DFT (r2SCAN) run on hexagonal close-packed Rh finished: L* value = 90, CIELAB a* = 1, b* value = 1, CIE 1976 a,b chroma = 2